Simulation summary

| formula | symmetry | case | functional | remark | result |
|---|---|---|---|---|---|
| InGaZnO₄ | P2/m, #10 | Agᵢ migration, with its cations ordered, path: the lowest for long-range travel along one line, charge +1 | r2SCAN | not checked against measurements | barrier height for migration 0.39 eV |
| Os | P63/mmc | free-standing 1.53 nm diameter [2-1-10] nanowire, 36 atoms per repeat | PBEsol + non-self-consistent spin-orbit coupling on rescaled r2SCAN geometries | - | N(EF) 1.00 states/(eV atom) |
| free-standing HfO₂ slab (parent phase: tetragonal P42/nmc, orientation: (112), cation layers: 8) | - | ε∥ = +3% (biaxial), both faces clean, (hkl) in the 3.6 × 3.6 × 5.2 Å setting | r2SCAN+rVV10 | not checked against measurements; the film left that phase as it relaxed, and what it became depends on the search | ⟨d_bond⟩ in cation layer 1 from the surface (both faces averaged) 1.978 Å; ⟨d_bond⟩ in cation layer 2 from the surface (both faces averaged) 2.062 Å; ⟨d_bond⟩ in cation layer 3 from the surface (both faces averaged) 2.074 Å; ⟨d_bond⟩ in cation layer 4 from the surface (both faces averaged) 2.076 Å |
| α-Ga₂O₃ | R3̄c, #167 | As_Ga defect, defect charge q = 0, n_def = 1 × 10^20 cm^-3, orientation-averaged | r2SCAN + T-matrix and Boltzmann transport | this method missed its lab check; may not be converged in the phonon mesh | reduction in lattice thermal conductivity at 300 K 14 %; extra thermal resistivity at T = 300 K 10 m K/kW |
| amorphous Al₂O₃ with 7.2 OH/nm² | - | reaction [C8H17S]* + MoO2Cl2 → Cl* + [C8H17S]MoO2Cl at a full inhibitor layer of 1-octanethiol (bound by OctSH + OH* → C8H17S* + H2O; 4.5 per nm²), less one molecule per cell,, cell footprint 1.11 nm² | r2SCAN+rVV10 | not checked against measurements; one patch of a glass that a learned potential made; the slab has a lower form | ΔE, separated reactants → adsorbed products -0.92 eV; E(separated products) − E(separated reactants) 0.37 eV |
| gaseous CH3NHC(CH3)CHCO | - | - | ωB97M-V//ωB97X-D3(BJ) | not checked against measurements | adiabatic ionisation energy 5.41 eV |
| fcc Ir | Fm3̄m, #225 | Vac_Ir-mediated Si_Ir diffusion, path: the lowest for long-range travel | r2SCAN | the same calculation in PBEsol missed its lab check | activation volume for migration (positive when the barrier increases with pressure) 3.0 Å³; lowest slope of migration energy vs. tensile biaxial strain in the (111) plane among hop orientations -164 meV/%; rate of change of the diffusion barrier with equibiaxial tensile strain in the (111) plane, highest value over orientations -15 meV/%; min. dE_m/dε over orientations (uniaxial stress ∥ [100], tensile ε > 0) -108 meV/%; upper limit over orientations of the slope of hopping barrier versus tensile strain, uniaxial loading along [100] 8 meV/% |
| perovskite GdScO3 | - | (001) film at -2% biaxial strain, space group P21/m, pseudocubic axes a ≤ b | PBEsol on r2SCAN+rVV10 geometries | not checked against measurements | ⟨Z*aa⟩ of O -2.73 e; average O Born charge Z* parallel to b -2.50 e; average Born effective charge of O along the c axis -2.69 e |
| structural model 4 of SiO₂ on (001)-oriented Si | - | Si atom (bonded to 4 O at 1.60 to 1.63 Å; 7.9 Å into the amorphous SiO2 from the interface) in a stack | r2SCAN ΔSCF on HSE06 geometries | atoms' shifts narrowly missed their lab check; one small model of the interface; the frozen core made Si's shifts 12% too large in test molecules; includes this model's interface dipole | Si 2p core-level shift with respect to the mean binding energy in the silicon interior 4.22 eV |
| Ru | P6₃/mmc, #194 | under [0001] uniaxial compressive stress | RPBE | - | compressive Cauchy stress at a compressive strain of 12% 63.0 GPa; compressive Cauchy stress at a compressive strain of 14% 66.0 GPa; compressive Cauchy stress at a compressive strain of 16% 64.5 GPa; compressive Cauchy stress at a compressive strain of 18% 47.2 GPa |
| otherwise H-covered Si(001)-2×1 | - | reaction B(CH3)3(g) → B(CH3)2* + CH3* (dissociative adsorption) at the two atoms of one dimer (bare Si and bare Si), 2.36 nm² cell | HSE06-D3(BJ)//r2SCAN+rVV10 | not checked against measurements | pre-reaction adsorption energy (negative = energetically favorable) -0.49 eV; reaction energy relative to the separated reactants -2.29 eV |
| Nb(110) bearing 7.3 terrace F per nm² | - | etch step *NbOF + *F → NbOF2(g) (the Nb is an adatom, and takes F from the terrace), simulation cell with a 1.23 nm² cross-section parallel to the surface | r2SCAN+rVV10 | not checked against measurements | surface reaction energy before product desorption 0.55 eV |
| monoclinic ZrO₂ | P2₁/c, #14 | Hg_Zr defect, total spin moment of 0 μB in the 0 charge state and 1 μB in the -1 charge state, with a metastable structure in the 0 charge state | HSE06 | a lower electronic state was found; one charge is never the lowest (negative U); such barriers missed their lab check, and real ones can be far lower | Eb,n (classical, CC diagram, q = 0 before capture) 1.93 eV; Marcus barrier for electron capture in charge state 0 2.49 eV |
| gas-phase dissociation AlMe3(NH3)⁺ → AlMe3⁺ + NH3 | - | - | ωB97M-V//ωB97X-D3(BJ) | not checked against measurements | dissociation energy (T = 0 K) 1.86 eV |
| amorphous Si₃N₄ with NH₂ and NH (rearranged configuration) | - | recoil ejection of Si(NH2) from the surface, COM kick to Si(NH₂) along the outward normal, E_recoil = 15.18 eV, 3 Si-N bonds to slab, group's Si at depth 2.25 Å from topmost atom, A_cell = 1.16 nm², T = 0 K, one run | r2SCAN molecular dynamics | a learned potential made the glass | Si(NH₂) displacement along the outward normal at t = 132.42 fs 3.51 Å; Si(NH₂) displacement along the outward normal at t = 186.79 fs 4.01 Å |
| ZnO:Ge (P63mc, [Ge] = 1.2×10²¹ cm⁻³, 2.78% of Zn sites) | - | without spin-orbit coupling, periodic arrangement of neutral dopant atoms, undoped bulk r2SCAN cell dimensions | r2SCAN | not checked against measurements | band velocity at the Fermi surface normalized to the undoped band's (corrected for the dopant array's band folding) 0.99; unfolded spectral weight at the Fermi wave vector kF 90 %; Ge-derived fraction of the band at the Fermi level EF 4.1 %; projected weight of the undoped band on the atom to be replaced, at the Fermi surface 1.2 % |